First-principles data

At the transition-state theory on r2SCAN+rVV10 level, the reaction Sn (second layer) + Ge (top layer) → Sn (top layer) + Ge (second layer) (direct exchange between the top two layers; the two bonded atoms swap places directly, with no adatom or vacancy to help) on Cl-terminated Ge(001)-(2×1) (cell cross-section 2.56 nm² parallel to the surface) (remark: not checked against measurements; a structure isn't fully relaxed) shows a log10 of k in 1/s for the activated step at a temperature of 300 °C of -5.7, a log10 of k in 1/s for the activated step at a temperature of 400 °C of -2.7 and a log10 of k in 1/s for the activated step at a temperature of 500 °C of -0.5. At the transition-state theory on HSE06-D3(BJ)//r2SCAN+rVV10 level, the reaction SiH3* → SiH2* + H* (decomposition of an adsorbed fragment; the group's H moves to a surface Si atom that is three or more bonds from its site, and its Si atom bonds to a surface Si atom that is two bonds from its site) at the two atoms of one dimer (Si-SiH3 and Si-H) on clean Si(001)-(2×1) apart from the reaction site (cell cross-section 2.36 nm² parallel to the surface) (remark: r2SCAN+rVV10 missed its lab check on barriers; a bare dimer is flat rather than buckled in some state; a spin crossing wasn't calculated) shows a log10 of k in 1/s for the activated step at a temperature of 400 °C of 5.9, a log10 of k in 1/s for the activated step at a temperature of 600 °C of 7.4, a log10 of k in 1/s for the activated step at a temperature of 800 °C of 8.4 and a log10 of k in 1/s for the activated step at a temperature of 1000 °C of 9.1. At the transition-state theory on r2SCAN+rVV10 level, the reaction O-H* + O-TaCl4* → (O)2TaCl3* + HCl (later ligand exchange; following O-H* + TaCl5 → O-TaCl4* + HCl; the grafted Ta is bonded to one O and one OH of the surface) on amorphous InGaZnO4 with 6.9 OH per nm² (1.16 nm² cell) (remark: this method missed its lab check on barriers; a lower path may exist; one patch of a glass that a learned potential made; the products lie above the transition state) shows a decimal log of the per-second rate constant for surmounting the reaction barrier at 100 °C of 4.1, a decimal log of the per-second rate constant for surmounting the reaction barrier at 200 °C of 6.0, a decimal log of the per-second rate constant for surmounting the reaction barrier at 300 °C of 7.3 and a decimal log of the per-second rate constant for surmounting the reaction barrier at 400 °C of 8.2. According to transition-state theory on HSE06-D3(BJ)//r2SCAN+rVV10, the reaction Si-H* + SiH3(NiPr2) → Si-SiH3* + HNiPr2 (ligand exchange on a hydrogen-ended surface) on 4H-polytype SiC(0001) carrying one H on every surface Si atom (calculated in a cell of 0.98 square nanometers) (remark: not checked against measurements; a lower path may exist; on the hexagonally stacked one of this polytype's two terraces; this method's largest rise lies between other states) has a log10 of the rate constant (s⁻¹) for reaction from the adsorbed state at 100 °C of -14.1, a log10 of the rate constant (s⁻¹) for reaction from the adsorbed state at 200 °C of -8.6, a log10 of the rate constant (s⁻¹) for reaction from the adsorbed state at 300 °C of -5.0 and a log10 of the rate constant (s⁻¹) for reaction from the adsorbed state at 400 °C of -2.5.